According to r²SCAN, Pb$_{2}$PtO$_{6}$ (P4$_{2}$/mnm, no. 136) has a density of 10.02 g/cm³, a decomposition energy (negative if stable) of 38 meV/atom and a cohesive energy of the solid of 4.00 eV atom⁻¹. At the r²SCAN level, Ti$_{8}$C$_{2}$N$_{3}$ (C2/m, no. 12) shows a mean atomic volume of 11.8 Å³ per atom. At the r²SCAN level, ZnSiF$_{6}$ (R$\bar{3}$, no. 148) shows a magnetic moment of 0.00 μ_B/atom. At the r²SCAN level, a (001) slab of Hf$_{2}$CoIn (C2/m, no. 12) shows a r2SCAN-calculated energy of nondissociative adsorption of H$_{2}$O of -0.95 eV. According to HSE06, SrLa$_{2}$WO$_{7}$ (P2$_{1}$/c, no. 14) has a computed minimum direct band gap of 4.58 eV. At the r²SCAN level, Zr$_{6}$CoBi$_{2}$ (P$\bar{6}$2m, no. 189) shows a minimum site-exchange energy of two unlike atoms of 1.77 eV. At the r²SCAN level, a (112) slab of V$_{3}$Mn$_{4}$Al (Pmmm, no. 47) shows an electron work function of 4.54 eV. According to r²SCAN, a (103) slab of ZrPdGa$_{2}$ (Pnma, no. 62) has an electron work function of 4.13 eV. According to HSE06, CaBeO$_{2}$ (P2$_{1}$2$_{1}$2$_{1}$, no. 19) has a formation energy per atom of -2.77 eV atom⁻¹. According to r²SCAN, a (112) slab of CrVO4-type InPO$_{4}$ has a surface energy of 0.69 J/m2. At the r2SCAN+U+rVV10 level, GdCuO$_{2}$ (R$\bar{3}$m, no. 166) shows a modulus of rigidity (G) of 31 GPa and a modulus of elasticity of 86 GPa. According to r2SCAN+rVV10, Cs$_{2}$MnTe$_{2}$ (Ibam, no. 72) has a formation energy per atom of -1.12 eV atom⁻¹. At the r²SCAN level, Mg$_{6}$In$_{2}$N (P4/mmm, no. 123) shows a formation energy per atom of -0.31 eV atom⁻¹. At the r2SCAN+rVV10 level, the (001) surface of CdGaSnSb3 (Imm2) shows a surface energy of 0.52 J/m2. According to r²SCAN, a (001) slab of Mn$_{3}$Co$_{3}$Ga$_{2}$ (Pmmm, no. 47) has an energy of fluorine adsorption with the regularized-restored SCAN (r²SCAN) functional of -1.618 eV. According to r²SCAN, PdHg (P2$_{1}$3, no. 198) has a density of 14.08 g/cm³, a decomposition energy (negative if stable) of 74 meV/atom, a cohesive energy of the solid of 2.43 eV atom⁻¹ and an electronic DOS g(E$_{F}$) of 0.41 per eV per atom. In the lab, PdHg (potarite, P4/mmm) shows a density of 14.88 g/cm³. According to r²SCAN, HgZn$_{2}$O$_{3}$ (Fdd2, no. 43) has a modulus of rigidity (G) of 24 GPa and a modulus of elasticity of 69 GPa. According to HSE06, Cs2LiSbCl6 (Fm-3m, #225) has a computed E$_{gap}$ of 3.74 eV. According to r2SCAN+rVV10, CaSb$_{2}$O$_{6}$ (P4$_{2}$/mnm, no. 136) has a computed E$_{gap}$ of 1.68 eV. In experiments on CaSb2O6 (layered structure, P-31m), the band gap is 3.6 eV. At the HSE06 level, Zn$_{4}$TeSe$_{3}$ (I$\bar{4}$2m, no. 121) shows a computed minimum direct band gap of 2.29 eV and a computed band gap including spin-orbit coupling of 2.10 eV. At the r2SCAN+rVV10 level, Sn$_{3}$As$_{2}$Te$_{2}$S$_{4}$ (R$\bar{3}$m, no. 166) shows a mean atomic volume of 24.8 Å³ per atom. At the r2SCAN+rVV10 level, a (11$\bar{2}$0) slab of GaAl$_{4}$Sb$_{5}$ (R3m, no. 160) shows a surface energy of 0.75 J/m2. According to r²SCAN, NdCr$_{2}$Ge$_{2}$N (P4/mmm, no. 123) has a formation energy per atom of -0.65 eV atom⁻¹. According to r2SCAN+D4, Zr$_{3}$TaSe$_{8}$ (P$\bar{3}$m1, no. 164) has a density of 6.02 g/cm³, a decomposition energy (negative if stable) of 30 meV/atom and an electronic DOS g(E$_{F}$) of 0.41 per eV per atom.